Calculated properties

Calculations on scheelite-type MoSrO₄ with r²SCAN yield a distance to the next valence band of 0.00 eV.
With r2SCAN+rVV10, we obtain for K3Al2Sb3 in Cmcm a distance to the next valence band of 0.30 eV.
With r²SCAN, we obtain for FePSe in #14 a distance to the next valence band of 0.00 eV.
Calculations on Cs2LiVS4 in Fddd with r2SCAN+rVV10 yield a distance to the next valence band of 0.00 eV.
Calculations on VAlCa₂O₆ in #14 with r²SCAN yield a distance to the next valence band of 0.00 eV.
With r2SCAN+rVV10, we obtain for NbCuCs₂Se₄ in #70 a distance to the next valence band of 0.00 eV.
Calculations on C₂₂H₂₂N₆O₄ in #2 with r2SCAN+rVV10 yield a distance to the next valence band of 0.87 eV.
With r²SCAN, we obtain for TiGa₂MgO₆ in #146 a distance to the next valence band of 0.00 eV.
With r²SCAN, we obtain for Cs2SiH5F in I4mm a distance to the next valence band of 1.29 eV.
Calculations on T-NbYO₄ with r²SCAN yield a distance to the next valence band of 0.00 eV.
Calculations on BeLiRbH₄ in #11 with r²SCAN yield a distance to the next valence band of 0.01 eV.
With r²SCAN, we obtain for Ca2ScSbO6 in P21/c a distance to the next valence band of 0.00 eV.
Calculations on SbAs3Se6 in P21/m with r2SCAN+rVV10 yield a distance to the next valence band of 0.19 eV.
Calculations on In₃NaK₂Cl₆ in #12 with r2SCAN+rVV10 yield a distance to the next valence band of 0.34 eV.
Calculations on TaLi₂CsSe₄ in #40 with r2SCAN+rVV10 yield a distance to the next valence band of 0.40 eV.
Calculations on LiNa₅O₂Se in #123 with r²SCAN yield a distance to the next valence band of 0.00 eV.